Crystal, Symmetry, System, Functional, Remark, Result
MnZnPd2, Pmmm, "(110) surface, 9.0 Å film", PW91, -, density of states N(E) averaged over approximately E_F ± 0.2 eV 0.390 states/eV per atom; spin polarization around the Fermi energy -16.87 %; largest on-site spin moment 4.050 Bohr magnetons
W3Mo, R-3m, -, PBE, -, density of states N(E) averaged over approximately E_F ± 0.2 eV 0.496 states/eV per atom; mean Fermi speed 7.542 10⁵ m/s
fluorite-type AuGa₂, -, "(1 1 1) facet, slab thickness = 3.5 Å", PBEsol+D3, -, density of states N(E) averaged over approximately E_F ± 0.2 eV 0.372 states/eV per atom
rock-salt ZrN, Fm-3m, "(001) surface, 13.7 Å film", rVV10, -, density of states N(E) averaged over approximately E_F ± 0.2 eV 0.311 states/eV per atom
Ca₂P (calcium phosphide), R3̄m, "(112̄0) facet, slab thickness = 14.6 Å", PBE, -, density of states N(E) averaged over approximately E_F ± 0.2 eV 0.496 states/eV per atom
columbium carbide, P6₃/mmc, -, PBE, -, density of states N(E) averaged over approximately E_F ± 0.2 eV 0.463 states/eV per atom; mean Fermi speed 5.814 10⁵ m/s
Li-Pd compound LiPd, P6̄m2, "(112̄0) facet, slab thickness = 8.2 Å", PBE, doubtful, density of states N(E) averaged over approximately E_F ± 0.2 eV 0.398 states/eV per atom
tetrapalladium sulfide, P4̄2₁c, "(0 0 1) facet, slab thickness = 5.5 Å", PBEsol, -, density of states N(E) averaged over approximately E_F ± 0.2 eV 0.810 states/eV per atom
YSc2N3, P-3m1, -, LDA, -, density of states N(E) averaged over approximately E_F ± 0.2 eV 0.032 states/eV per atom
manganese selenophosphate, C2/m, "2D form, 2 monolayers", LDA, -, density of states N(E) averaged over approximately E_F ± 0.2 eV 0.365 states/eV per atom; spin polarization around the Fermi energy 43.34 %; largest on-site spin moment 4.440 Bohr magnetons
Ru-Co-Ni compound RuCoNi, P3m1, "(112̄0) facet, slab thickness = 3.9 Å", PBEsol, -, density of states N(E) averaged over approximately E_F ± 0.2 eV 1.687 states/eV per atom; spin polarization around the Fermi energy -32.70 %; largest on-site spin moment 1.803 Bohr magnetons
CrB-type strontium monosilicide, -, "(1 0 0) facet, slab thickness = 4.8 Å", PBE, -, density of states N(E) averaged over approximately E_F ± 0.2 eV 1.283 states/eV per atom
CaAl₂PbSi (calcium aluminum lead silicide), P3m1, -, PBE+D3(BJ), -, density of states N(E) averaged over approximately E_F ± 0.2 eV 0.255 states/eV per atom
Cu3Au-type PtNi₃, -, "(1 1 1) facet, slab thickness = 8.4 Å", r2SCAN, -, density of states N(E) averaged over approximately E_F ± 0.2 eV 0.947 states/eV per atom; spin polarization around the Fermi energy -74.60 %; largest on-site spin moment 0.972 Bohr magnetons
bcc molybdenum, -, "(1 1 0) facet, slab thickness = 17.9 Å", PBE+rVV10L, -, density of states N(E) averaged over approximately E_F ± 0.2 eV 0.780 states/eV per atom
Ta-Mo-Co compound Ta₃MoCo₂, Fmm2, "(1 1 0) facet, slab thickness = 4.3 Å", PBE, -, density of states N(E) averaged over approximately E_F ± 0.2 eV 1.155 states/eV per atom
diiridium phosphide, -, "(111) surface slab, ca. 10 Å thick, outermost iridium exchanged for ruthenium", r2SCAN, -, density of states N(E) averaged over approximately E_F ± 0.2 eV 0.712 states/eV per atom
fcc elemental ruthenium, -, "(1 1 1) facet, slab thickness = 6.6 Å", r2SCAN, -, density of states N(E) averaged over approximately E_F ± 0.2 eV 0.940 states/eV per atom
Al-Cu compound Al₂Cu, Pmmm, -, PBE+D3(BJ), -, density of states N(E) averaged over approximately E_F ± 0.2 eV 0.300 states/eV per atom
LiAg₂Ge (lithium silver germanide), Fm3̄m, "(1 1 0) facet, slab thickness = 11.4 Å", PBEsol, -, density of states N(E) averaged over approximately E_F ± 0.2 eV 0.216 states/eV per atom
AlCo, P-6m2, -, PBE, -, density of states N(E) averaged over approximately E_F ± 0.2 eV 0.642 states/eV per atom; mean Fermi speed 4.509 10⁵ m/s; spin polarization around the Fermi energy -15.19 %; largest on-site spin moment 0.651 Bohr magnetons
PtCoO₂ (platinum cobalt oxide), R3̄m, "(112̄0) facet, slab thickness = 5.6 Å", PBEsol, -, density of states N(E) averaged over approximately E_F ± 0.2 eV 0.606 states/eV per atom
IrPtGeSi, P21/m, -, PBE, -, density of states N(E) averaged over approximately E_F ± 0.2 eV 0.156 states/eV per atom
PdTa2S4Se2, Cm, "sheet, 2 layers", PBE+D3(BJ), -, density of states N(E) averaged over approximately E_F ± 0.2 eV 0.150 states/eV per atom
elemental iron, -, "(110) surface slab, ca. 11 Å thick, outermost iron exchanged for iridium", r2SCAN, doubtful, density of states N(E) averaged over approximately E_F ± 0.2 eV 0.925 states/eV per atom; largest on-site spin moment 2.597 Bohr magnetons
TiPtSe2Te2, Cm, -, LDA, -, density of states N(E) averaged over approximately E_F ± 0.2 eV 0.246 states/eV per atom
Ti-Au compound TiAu₄, I4/m, "(1 1 0) facet, slab thickness = 4.5 Å", LDA, -, density of states N(E) averaged over approximately E_F ± 0.2 eV 0.776 states/eV per atom
FeCoB₂ (iron cobalt boride), -, "(010) surface slab, thickness ≈ 8 Å, indices referred to the ordered cell, Ni substituted for the outermost Fe", PBEsol, -, density of states N(E) averaged over approximately E_F ± 0.2 eV 0.662 states/eV per atom; spin polarization around the Fermi energy -11.04 %; largest on-site spin moment 1.013 Bohr magnetons
Zr-Ga compound ZrGa₂, Cmmm, "(0 1 0) facet, slab thickness = 13.0 Å", vdW-DF-C09, -, density of states N(E) averaged over approximately E_F ± 0.2 eV 0.353 states/eV per atom
RuFe, -, "(110) film, about 8 Å thick, with Ni for the outermost Ru", LDA, -, density of states N(E) averaged over approximately E_F ± 0.2 eV 1.471 states/eV per atom; spin polarization around the Fermi energy -30.97 %; largest on-site spin moment 2.971 Bohr magnetons
WMo2, Fmmm, "(001) surface, 6.7 Å film", PBEsol, -, density of states N(E) averaged over approximately E_F ± 0.2 eV 0.940 states/eV per atom
SnGe (tin germanide), P6̄m2, -, PBE, -, density of states N(E) averaged over approximately E_F ± 0.2 eV 0.038 states/eV per atom